## hydroxylated (0001) surface of α-Al2O3 at a bridging OH coverage of 15.3 nm⁻², band of the bend of OH bonded to two Al (one mode per cell) at the reacting site before the step O-MoF5* + H2O → O-MoF4(OH)* + HF (earlier: MoF6 binds at O-H and loses F as HF), cell area 1.4 nm²
rev-vdW-DF2 results
remark: such values missed their lab check in r2SCAN+rVV10; less sure, as it couples to atoms that were held
harmonic vibrational frequency: 874 1/cm

## aqueous reaction H2O + H16Si10 (SMILES [SiH2]1[SiH]2[SiH2][SiH]3[SiH2][SiH]1[SiH2][SiH]([SiH2]2)[SiH2]3) → H16OSi10 (SMILES O[SiH]1[SiH]2[SiH2][SiH]3[SiH2][SiH]([SiH2]2)[SiH2][SiH]1[SiH2]3) + H2, non-ionized species at 1 mol·L⁻¹ in pure water, solvent not modeled explicitly
r²SCAN-D4/SMD//B3LYP-D4 results
remark: checked against only a few measurements
ΔG of reaction (25 °C): -48.2 kJ mol⁻¹

## monoclinic (P21/c) ZrO2 with Ce on 6.25% of the cation sites, clamped to the polar phase's (111) plane at +2% biaxial strain, in its own lowest orientation, one quasi-random Zr30Ce2O64 cell
LDA results
remark: not checked against measurements
pseudocubic lattice parameter, shortest axis: 4.953 Å
intermediate axis length of the pseudocubic unit cell: 5.090 Å
max(a_pc, b_pc, c_pc): 5.320 Å

## HfZrO4 in Pc, Si migration by the interstitial mechanism, an ordered alloy, path: the lowest for long-range travel along one line, charge +4
PBEsol results
remark: a rival form or path lies close; not checked against measurements
lowest eigenvalue of the saddle-point elastic dipole tensor relative to the orientation-averaged ground state (positive for lattice expansion): -13.1 eV
middle eigenvalue of ΔP = P_saddle − ⟨P_ground state⟩, with ⟨ ⟩ the average over orientations (positive for lattice expansion): -4.8 eV
highest principal value of the activation elastic dipole tensor (saddle point minus orientation-averaged ground state, positive for expansion): 8.1 eV

## amorphous InGaZnO4, In atom (neighbours O at 2.11, 2.14, 2.16, 2.20 and 2.27 Å; nearest metal In at 3.22 Å; 4.95 Å from the defect) at an O vacancy (charge +1; the missing O was bonded to 1 In, 1 Ga and 2 Zn; nearest metals Ga at 1.9 Å, Zn at 2.2 Å, Zn at 2.3 Å, In at 2.4 Å and Zn at 3.3 Å)
LAK on r²SCAN geometries results
remark: not checked against measurements; a learned potential made the glass; it may ionize in a larger cell; the isotropic part lacks core polarization; this form is never the stable one in HSE06
¹¹⁵In Fermi contact hyperfine coupling: 170 MHz
smallest-magnitude principal value of the ¹¹⁵In hyperfine tensor: 167 MHz
¹¹⁵In HFCC (intermediate-magnitude principal component): 167 MHz
¹¹⁵In hyperfine coupling tensor principal component (largest in magnitude): 176 MHz

## titanium trialuminide in I4/mmm, #139, unsupported nanowire of diameter 0.65 nm with its axis along [100], made, D022 structure, 8 atoms per repeat, as Al6Ti2, 300 K, current along the wire
PBEsol on rescaled r²SCAN geometries results
remark: not checked against measurements
conductance in the ballistic limit: 2.71 G₀
ballistic electrical conductance divided by cross-section area: 0.644 ×10¹⁵ S/m²
ratio of ballistic conductance per cross-sectional area to that of the bulk: 1.17
conductivity ratio σ/σ_bulk assuming equal, constant relaxation times: 0.677
percentage of ballistic conductance carried by majority-spin electrons: 46 %

## amorphous HfO2 surface bearing 6.7 OH groups per nm², reaction O-H* + benzaldehyde → O-(benzaldehyde·H)*, cell footprint 1.19 nm², gas pressure set to 10 Pa
transition-state theory on optB88-vdW//r²SCAN+rVV10 results
remark: r2SCAN+rVV10 missed its lab check on sticking probabilities; one patch of a glass that a learned potential made; the product can fall back, so it assumes a further step that takes 1 s; with estimated vibrations
common logarithm of the net per-site reaction rate in s⁻¹ at 150 °C, competition from other reactions ignored: -9.4
common logarithm of the net per-site reaction rate in s⁻¹ at 250 °C, competition from other reactions ignored: -9.1
common logarithm of the net per-site reaction rate in s⁻¹ at 350 °C, competition from other reactions ignored: -10.0
common logarithm of the net per-site reaction rate in s⁻¹ at 450 °C, competition from other reactions ignored: -10.6

## SiO2(101) (α-cristobalite, single SiOH: 4.9 nm⁻²), C atom (in C2H6ClSi; bonded to 3 H and Si; one of 2 alike) of the adsorbed product of the step O-H* + SiMe3Cl → O-SiMe2Cl* + CH4, surface coverage 0.61 nm⁻²
r²SCAN on r²SCAN+rVV10 geometries results
remark: the product may have lower forms
ground-state QTAIM charge of C: -0.81 e
QTAIM charge of C in the presence of the core hole, including the hole's charge: -1.45 e
core-hole-induced increase in the adsorbate's Bader electron count (overestimates CT): 0.08
max–min spread in initial-state C 1s chemical shifts among like atoms: 0.15 eV

## adsorbate-free Ru(0001), surface Ru atom (bonded to 12 Ru; 2.0 Å below the surface's top heavy atom; one of 16 alike)
r²SCAN on r²SCAN+rVV10 geometries results
ground-state QTAIM charge of Ru: 0.06 e
QTAIM charge of Ru in the presence of the core hole, including the hole's charge: -0.26 e

## AlH adsorbed on Al/Ni-terminated NiAl(110)
r²SCAN+rVV10//rev-vdW-DF2 results
remark: the same calculation in rev-vdW-DF2 missed its lab check
E_form (ref. Al(s), H2(g)): -0.52 eV

## molybdenum disilicide in I4/mmm, #139, C11b phase, strained along the (100) normal, no lateral cell relaxation
r2SCAN results
remark: past the first instability in r2SCAN
smallest Christoffel matrix eigenvalue ρv² over all directions at 18% tensile strain: 55.9 GPa

## bare TiSi2 (C54) (001), tricarbonyl(cycloheptatriene)molybdenum adsorbed, cell footprint 1.57 nm², gas pressure set to 10 Pa
transition-state theory on optB88-vdW//r²SCAN+rVV10 results
remark: not checked against measurements; a lower, reacted state exists; includes a rearrangement of the surface; the adsorbed molecule has a nearly broken bond; the slab has a lower form
log₁₀ of the equilibrium fractional surface coverage of the undissociated molecule at 250 °C, reactions excluded: 0.0

## Σ97 (978)[11-2] symmetric tilt grain boundary in bcc Ta
r2SCAN results
remark: not checked against measurements; may depend on the cell's size
ideal work of separation referenced to relaxed pristine surfaces: 4.45 J m-2

## c-silicon, zinc-tin pair (Zn_Si–Sn_Si), charge -2, atom: Zn with 3 Si at 2.31 to 2.32 Å and 1 Sn at 2.52 Å, part of the defect
PBEsol ΔSCF on r²SCAN geometries results
remark: such values missed their lab check, which had only other elements; one k-point can split like atoms by about 0.3 eV
Zn 2p core-level shift with respect to Zn_Si in the -2 charge state: 0.04 eV

## Cs–Hf pair (neutral atoms, isolated), lowest electronic state found, relative to the separated-atom limit
scalar-relativistic MP2 results
remark: not checked against measurements; lacks spin-orbit coupling, which matters here
E_int at R = 2 Å: 7.239 eV
E_int at R = 2.4 Å: 1.586 eV
E_int at R = 2.6 Å: 0.710 eV
E_int at R = 2.8 Å: 0.318 eV
E_int at R = 3 Å: 0.199 eV

## first intermediate in the aqueous cleavage of the Sn-O bond of Sn(OH)3-OSn(OH)3 (a cluster model of SnO2) by HF2⁻ with NH4⁺, 3 further explicit waters, etchant at 1 mol/L, its parts already together, a path on which the metal first binds the new group; at this point: with the bond whole and a new group other than water on the metal
ωB97M-V/SMD//B3LYP-D4 results
Sn(central)–O(leaving) Wiberg index: 0.44
intrinsic atomic orbital partial charge on the central tin atom: 2.00 e
IAO charge on the leaving O: -0.86 e
Wiberg bond index (WBI) for the new Sn-F bond: 0.47

## gas-phase dissociative electron attachment e⁻ + InMe(NiPr2) → InMe + NiPr2⁻
B2GP-PLYP-D3(BJ)//ωB97X-D3(BJ) results
remark: not checked against measurements
thermochemical threshold at 0 K: 0.34 eV

## gas-phase dissociative electron attachment e⁻ + Et2S2 → CH3CH2SS⁻ + C2H5, parent molecule: diethyl disulfide
r²SCAN-D4//ωB97X-D3(BJ) results
remark: not checked against measurements
thermochemical threshold at 0 K: 0.57 eV

## monolayer GaSe-type AlS on a polar monolayer of α-In2Se3, 2×2 on √3×√3 cells, rotated by 30°, the polar layer strained to fit, the polar layer's dipole away from GaSe-type AlS, which lies on its sixfold side
r²SCAN+rVV10 results
remark: not checked against measurements
theoretical E_gap: 0.8 eV

## CH3CCHCCH2* → CH2CCHCCH2* + H* on the Sc/Si-terminated ScSi(010) surface (lattice constants c < a < b)
harmonic transition-state theory on RPBE//rev-vdW-DF2 results
log10 of the forward rate constant in s⁻¹ at 200 °C: 2.6
log10 of the forward rate constant in s⁻¹ at 300 °C: 4.4
log10 of the forward rate constant in s⁻¹ at 400 °C: 5.7
lg(k_rev/s⁻¹) at 300 °C, site-normalised, unit coverages: 4.1

## substitutional N at the O site in a-InGaZnO with In:Ga:Zn = 1:1:2, in place of an O atom that had two Ga neighbors at 1.84 and 1.88 Å and one Zn neighbor at 1.97 Å
r2SCAN results
remark: a learned potential made the glass; not checked against measurements, and a related check on crystals missed; a single hole may be bound too weakly; one site in one model; includes a lasting rearrangement of the glass
effective correlation energy U: 0.21 eV

## Ga3 Hf3 Nb2 in P63/mcm, #193, r²SCAN geometry
r²SCAN + Boltzmann transport with a constant mean free path results
remark: this method missed its lab check; a component's sign depends on the scattering that is assumed
ordinary R_H (B ∥ a, B → 0, 295 K): -8.92 ×10⁻¹⁰ m³/C
295 K low-field ordinary Hall coefficient (B along c, electrons negative, holes positive): -5.49 ×10⁻¹⁰ m³/C
orientation-averaged normal Hall coefficient at 295 K (low field, negative for n-type conduction): -7.78 ×10⁻¹⁰ m³/C

## interfacial B in the Mo(110)/Ti-TiN(111) coincidence interface (Ti-terminated TiN), one solute per 0.98 nm² of interface, lattice-matched at 14:13 surface cells with a 0.8° twist, mismatch strain of 0.2% and -2.7% taken up by TiN
RPBE results
remark: the same calculation in r2SCAN missed its lab check; an idealized interface, with no sites tried inside the TiN
change in Griffith work of interfacial separation per solute atom (Rice-Wang, negative if embrittling), solute on the TiN fracture surface: 0.79 eV

## amorphous oxide of Ga and Zn in the atomic ratio 1:1, Ga atom (neighbours O at 1.81, 1.81, 1.85 and 1.86 Å; nearest metal Zn at 2.86 Å; 4.75 Å from the defect) at an O vacancy (charge +1; the missing O was bonded to 1 Ga and 2 Zn; nearest metals Ga at 1.8 Å, Zn at 2.1 Å, Zn at 2.2 Å, Ga at 2.9 Å and Ga at 3.3 Å)
LAK on r²SCAN geometries results
remark: a learned potential made the glass; this form is never the stable one in HSE06
l = 0 component of the spin population in the atom's PAW augmentation sphere: 0.005 electrons
p component of the local spin magnetization in the PAW sphere: 0.008 electrons
l = 2 spin population in the atom's PAW augmentation sphere: 0.002 electrons